{"compound": "hafnium oxide", "space_group": "Pca21, #29", "system": "lutetium incorporated on the hafnium sublattice (Lu_Hf), total magnetic moment 1 μB for q = 0 and 0 μB for q = -1", "method": "DD-r2SCAN", "remark": "the same atoms are lower as another defect; such values missed their lab check", "effective phonon energy (charge 0, along the 0/-1 configuration coordinate) [meV]": 26, "relaxation energy (charge -1, from the geometry of charge 0) [eV]": 1.34, "Huang Rhys factor (charge -1, from the geometry of charge 0)": 41, "effective phonon energy (charge -1, along the 0/-1 configuration coordinate) [meV]": 28, "emission width at 0 K (electron capture at charge 0) [eV]": 0.55}
{"compound": "Zr-doped m-HfO2 (P21/c, 50% of cation sites) with layer-by-layer dopant filling of adjacent cation planes normal to the polar phase's c axis", "system": "relaxed lattice, Hf16Zr16O64 simulation cell", "method": "HSE06", "calculated band gap (counting any defect levels) [eV]": 5.42}
{"compound": "bare α-Al2O3(0001)", "system": "surface Al atom (bonded to 5 O; 1.6 Å below the adsorbate-free surface's top heavy atom) beside reacted WF6 (split into F4W (on Al and O) and 2 × F (on Al)), coverage 0.73 per nm²", "method": "HSE06 ΔSCF on r2SCAN+rVV10 geometries", "remark": "its lab check passed, but had no case like this; its calibration, in a metal, may not carry over; other products may be lower", "core-level Al 2p3/2 binding energy (from the vacuum level of the adsorbate-free surface, calibrated to one measured line) [eV]": 79.47}
{"compound": "cleavage of hydrogen from surface-bound CH2CHCHC, with CHCHCHC and H both staying adsorbed, on tetragonal WSi2(112) terminated by silicon", "method": "harmonic transition-state theory on optB88-vdW//rev-vdW-DF2", "remark": "the same calculation in rev-vdW-DF2 missed its lab check on barriers", "log10 of the backward rate constant in s⁻¹ (300 °C, per site at unit coverages)": 3.3}
{"compound": "beta-Ga2O3", "space_group": "C2/m", "system": "Mn on Ga's site, charge 0, spin 2, on the Ga site with 6 O at a mean 2.00 Å, about C1 symmetry, nucleus: Ga with 6 O at 1.90 to 2.13 Å, 3.06 Å from the atom with the most spin", "method": "r2SCAN on HSE06 geometries", "remark": "the isotropic part lacks core polarization; in a test radical the isotropic part was over 25% off the all-electron value", "isotropic ⁶⁹Ga hyperfine coupling a [MHz]": 11.6, "axial ⁶⁹Ga hyperfine coupling b (A∥ = a + 2b) [MHz]": 0.67}
{"compound": "InGaZnO4 (amorphous, low density, 5.53 g/cm³)", "system": "O atom (bonded to 3 Ga; 2.35 Å from the defect) at interstitial H (charge -1; as H on metal; nearest metals Ga at 1.5 Å, Ga at 2.5 Å, Zn at 2.8 Å, Ga at 3.3 Å and Ga at 3.4 Å)", "method": "HSE06 on r2SCAN geometries", "remark": "such values missed their lab check; a learned potential made the glass; usually not the lowest form at this charge; includes a lasting rearrangement of the glass", "quadrupole coupling C_Q of ¹⁷O [MHz]": 6.49}
{"compound": "RuO(chd)* → RuO* + chd* on the Ru(0001) surface", "system": "chd: 1,3-cyclohexadiene", "method": "harmonic transition-state theory on r2SCAN+rVV10//rev-vdW-DF2", "remark": "the same calculation in rev-vdW-DF2 missed its lab check on barriers; the barrier may be far too high, as the path may not begin at the reactant's lowest pose; only an estimate, as no saddle converged", "log10 of the forward rate constant in s⁻¹ (200 °C)": -3.7, "log10 of the forward rate constant in s⁻¹ (300 °C)": -0.6, "log10 of the forward rate constant in s⁻¹ (400 °C)": 1.6, "log10 of the backward rate constant in s⁻¹ (300 °C, per site at unit coverages)": 0.3}
{"compound": "titanium trialuminide", "space_group": "I4/mmm, #139", "system": "nickel incorporated on the aluminum sublattice (Ni_Al), Al(4d) site in the D0_22 phase", "method": "r2SCAN", "relaxation volume (256-site supercell) [Å³]": -5.1, "distance from the defect atom to the nearest Al atom [Å]": 2.61, "Bader charge of the Ni defect atom [e]": -1.49}
{"compound": "iron", "space_group": "Im-3m, #229", "system": "(110) cleavage with Pd replacing Fe atoms at the fracture plane, Pd coverage 4.55 atoms nm⁻² or 1 per 4 primitive 1×1 cells of the plane, no net cell charge, cut through a 1.97 Å interlayer gap, Pd embedded in the bulk before separation", "method": "PBEsol", "Bader charge of Pd [e]": -0.69, "shortest Pd-Fe distance [Å]": 2.415, "magnetic moment of Pd [μB]": 0.52, "expansion normal to the sheet [Å]": 0.18}
{"compound": "Ni2Si", "space_group": "Pnma", "system": "C trapped at a vacancy of Si", "method": "r2SCAN+rVV10 on rescaled r2SCAN geometries", "remark": "not checked against measurements", "log10 of the vacancies per host atom needed to trap half of the C (100 °C)": -21.7, "log10 of the vacancies per host atom needed to trap half of the C (400 °C)": -12.4, "log10 of the vacancies per host atom needed to trap half of the C (800 °C)": -8.2}
{"compound": "third intermediate in the aqueous cleavage of the Si-N bond of Si(NH2)2(OH)-NHSiH3 (a cluster model of silicon nitride) by water (helped by NH4⁺)", "system": "3 further explicit waters, etchant at 1 mol/L, associative path; at this point: adduct", "method": "B3LYP-D4/C-PCM", "Si-N distance (bond to the leaving group) [Å]": 2.076}
{"compound": "iridium thermal ALD on Ir(211) with [Ir(η⁵-C5H4Me)(η⁴-1,3-C6H8)] as the metal source and CH3OH as the counter-reactant", "system": "doses: 10 Pa for 2 s then 100 Pa for 10 s, with 5 s purges, chd: 1,3-cyclohexadiene", "method": "a mean-field microkinetic model on rev-vdW-DF2 (worse than guessing on published processes)", "remark": "this model missed its lab check; every site acts as a step edge in the model; the precursor already loosens a ligand as it lands; the model has no sink for the precursor's carbon, so any that stays limits growth; no growth of Ir, with solid C favoured; that may be false, as this functional puts deposition too far uphill; a gap in growth may be false, as a full layer can jam in the model", "net Ir growth per cycle (300 °C) [atoms/nm²]": 0.00}
{"compound": "hafnon (hafnium silicate)", "system": "fluorine incorporated on the oxygen sublattice (F_O), charge 0, spin 1/2, about Cs symmetry, nucleus: F with 2 Hf at 2.09 to 2.24 Å and 1 O at 2.39 Å, part of the defect, 2.56 Å from the atom with the most spin", "method": "DD-PBE0 on HSE06 geometries", "remark": "this charge is never the stable one", "isotropic ¹⁹F hyperfine coupling a [MHz]": -1.24, "axial ¹⁹F hyperfine coupling b (A∥ = a + 2b) [MHz]": 1.58, "net spin on the atom (in its Voronoi cell) [electrons]": 0.000}
{"compound": "the reaction MoO2Cl2(g) + 2 NH3(g) → Mo(s) + N2(g) + 2 HCl(g) + 2 H2O(g)", "method": "ωB97M-V with measured sublimation enthalpies", "remark": "this method missed its lab check", "reaction enthalpy at 298 K [eV]": -0.04}
{"compound": "Hf⁺ + Br + 2e⁻ channel of gas-phase HfBr electron ionization", "method": "B2GP-PLYP-D3(BJ)//ωB97X-D3(BJ)", "remark": "not checked against measurements; includes a large, rough spin-orbit shift; spin-contaminated; an atom's spin-orbit lowering may be too small", "thermochemical threshold energy at 0 K [eV]": 10.90}
{"compound": "interstitial H in amorphous In-Ga-Zn-O with an In:Ga:Zn atomic ratio of 1:1:2", "system": "structure 1, 162 atoms per cell, EF = EC, μ = ½E(H2)", "method": "r2SCAN", "remark": "a learned potential made the glass; not checked against measurements; includes a lasting rearrangement of the glass", "formation energy at the most stable site (charge -1, as a hydroxyl beside two trapped electrons) [eV]": 0.11}
{"compound": "gas-phase reaction TiCl3(NSi2H6) → TiCl3 + NSi2H6", "system": "NSi2H6: disilylamido", "method": "a collision-limit estimate on CCSD(T)//PBE0-D3(BJ)", "remark": "not checked against measurements", "log10 of an upper bound on the high-pressure rate constant in s⁻¹ (200 °C)": -22.6, "log10 of an upper bound on the high-pressure rate constant in s⁻¹ (300 °C)": -15.2, "log10 of an upper bound on the high-pressure rate constant in s⁻¹ (400 °C)": -10.1}
{"compound": "bond-scission step SiI3N(C(CH3)(NCH(CH3)2))(CH(CH3)2)(ad) → I(ad) + SiI2N(C(CH3)(NCH(CH3)2))(CH(CH3)2)(ad) on the Si-terminated (111) facet of NiSi2", "method": "r2SCAN+rVV10//rev-vdW-DF2", "remark": "the same calculation in rev-vdW-DF2 missed its lab check; the barrier may be too low, as DFT didn't follow the whole path", "energy of the transition state relative to the gas-phase reactant [eV]": 0.05}
{"compound": "YCuSi", "space_group": "P63/mmc, #194", "system": "geometry optimized at the r²SCAN level", "method": "HSE06", "mean Fermi velocity [×10⁵ m/s]": 5.26}
{"compound": "monoclinic zirconia", "system": "molybdenum incorporated on the zirconium sublattice (Mo_Zr), total magnetic moment 1 μB for q = +1 and 2 μB for q = 0", "method": "r2SCAN", "remark": "such values missed their lab check", "emission width at 0 K (electron capture at charge +1) [eV]": 0.55}
{"compound": "Si(001)-(2×1):Cl at an in-plane strain of +1.5%", "system": "reaction SiH4(g) + Cl* → H* + SiH3Cl(g) (exchange with a surface group; the two bonds swap partners) at a surface Si atom, slab model with a 2.44 nm² lateral cell", "method": "r2SCAN+rVV10", "remark": "not checked against measurements", "adsorption energy before reaction (negative if bound) [eV]": -0.13, "reaction energy (from the separated reactants to the separated products) [eV]": 0.00, "reaction energy (from the separated reactants to the adsorbed products, before desorption) [eV]": -0.02, "desorption energy of the gaseous product [eV]": 0.01}
{"compound": "amorphous Si46N32C26H28 (SiCN:H, [H] = 21 at.%)", "system": "reaction Si-C + HF → Si-F + H-C of one molecule with one Si-C bond, site selected for a low-lying product state, Si–C distance 1.91 Å, first shell of 2 N and 2 C for the attacked Si, 1 H and 3 Si for the leaving C, Si–C–neighbor angles 84°, 114°, 122°", "method": "PBE0-D3(BJ) on r2SCAN+rVV10 geometries", "remark": "not checked against measurements; the glass is a bond-switching model; this glass's gap and easiest reactions may be those of defects", "energy of the molecule beside the bond before it reacts (relative to the free gas and the empty glass) [eV]": -0.58}
{"compound": "low-cristobalite SiO2(101) with 4.9 single silanol groups per square nanometre", "system": "reaction O-GaMe2* + NH3 → O-GaMe(NH2)* + CH4 (co-reactant's ligand exchange; following O-H* + GaMe3 → O-GaMe2* + CH4; the grafted Ga is bonded to one O and one OH of the surface), slab model with a 1.63 nm² lateral cell", "method": "rev-vdW-DF2//r2SCAN+rVV10", "remark": "r2SCAN+rVV10 missed its lab check on barriers", "activation barrier (from the adsorbed state) [eV]": 1.24, "transition-state energy (relative to the separated reactants) [eV]": 0.28, "reverse barrier (from the adsorbed products) [eV]": 0.77}
{"compound": "t-HfO2:Al (P42/nmc) with 6.25% Al on the cation sublattice and 1.56% charge-compensating V_O on the O sublattice", "system": "in-plane lattice fixed to the polar phase's (001) plane at -3% biaxial strain, most stable orientation of this phase, one Hf30Al2O63 special quasirandom structure", "method": "PBEsol", "remark": "not checked against measurements; the tetragonal cell is distorted, and is tetragonal only on average", "shortest edge of the pseudocubic cell [Å]": 4.848, "middle edge of the pseudocubic cell [Å]": 5.062, "longest edge of the pseudocubic cell [Å]": 5.230}
{"compound": "disordered RuO2 layer on Ru(0001), with 3.8 OH per nm² (a model of ruthenium's native oxide)", "system": "tricarbonyl(trimethylenemethane)ruthenium adsorbed on a full inhibitor layer of (dimethylamino)trimethylsilane (bound by SiMe3(NMe2) + H* → SiC3H9* + C2H7N; 2.5 per nm²), less one molecule per cell,, 1.57 nm² cell", "method": "r2SCAN+rVV10", "remark": "one patch of a glass that a learned potential made", "shortest distance from the molecule's Ru to the surface's O [Å]": 2.19, "shortest distance from the molecule's C to the surface's Ru [Å]": 2.08, "height of the precursor's Ru above the undisturbed layer's top heavy atom [Å]": -0.4, "net Bader charge of the adsorbed molecule [e]": 0.54}
{"compound": "pair of neutral As and Tc atoms in vacuum", "system": "lowest-energy state found, zero impact parameter, as a function of c.m. collision energy", "method": "scalar-relativistic LDA", "remark": "not checked against measurements", "distance of closest approach (at 1 eV) [Å]": 1.690, "distance of closest approach (at 3 eV) [Å]": 1.640, "distance of closest approach (at 10 eV) [Å]": 1.520, "distance of closest approach (at 30 eV) [Å]": 1.343, "distance of closest approach (at 100 eV) [Å]": 1.097, "distance of closest approach (at 300 eV) [Å]": 0.858}
{"compound": "[Fe(H2O)6]³⁺(aq) + C3H3N2⁻(aq) ⇌ [Fe(C3H4N2)(OH)(H2O)4]²⁺(aq) + H2O", "system": "ligand, in any protonation state: pyrazole", "method": "PBE0-D3(BJ)/SMD//B3LYP-D4 with no outer waters", "remark": "the same calculation in ωB97M-V/SMD missed its lab check; the method's mean absolute error on like measurements is 8.8 log units", "log10 of the binding constant at 25 °C": 31.0}
{"compound": "gaseous Ru(CO)", "system": "name: carbonylruthenium", "method": "ωB97X-D3(BJ)", "zero-point energy [eV]": 0.207}
{"compound": "pair of neutral Ne and Ta atoms in vacuum", "system": "lowest state found, a positive value means Ta is the positive end of the dipole", "method": "scalar-relativistic r2SCAN", "dipole moment (0.25 Å apart) [D]": -1.68, "dipole moment (0.3 Å apart) [D]": 0.79, "dipole moment (0.35 Å apart) [D]": -1.07, "dipole moment (0.4 Å apart) [D]": -1.65, "dipole moment (0.45 Å apart) [D]": -2.19, "dipole moment (0.5 Å apart) [D]": -3.03}
{"compound": "B migration (outward) at Al3Ta(110) (Al termination)", "system": "1.4 B atoms/nm², from the lowest-energy site at a depth of 2.15–5 Å to the lowest-energy site within 2.15 Å below the surface", "method": "BEEF-vdW + harmonic transition-state theory on rescaled rev-vdW-DF2 geometries and vibrations", "remark": "not checked against measurements", "log10 of the rate constant in s⁻¹ (200 °C)": -10.0, "log10 of the rate constant in s⁻¹ (300 °C)": -5.9, "log10 of the rate constant in s⁻¹ (400 °C)": -3.1}
{"compound": "Co_5 cluster adsorbed on Pt(111)", "system": "lowest-energy structure found, unreacted with the surface", "method": "r2SCAN+rVV10", "remark": "this method missed its lab check; the program warned about an electronic state; the reference is hcp Co, though this method puts fcc lower", "energy per atom relative to the bulk metal [eV]": 0.49}
{"compound": "Si-terminated fluorite CoSi2(111) / MnP-type NiSi(010) junction", "system": "stack given from the bottom upwards, 9:4 matched surface cells, coherency strain up to 2.3%, azimuthal misorientation 14° between successive crystals' close-packed rows", "method": "r2SCAN", "remark": "an idealized interface", "net Bader charge per area of the lower CoSi2 [e/nm²]": 0.5, "net Bader charge per area of the upper NiSi [e/nm²]": -0.5}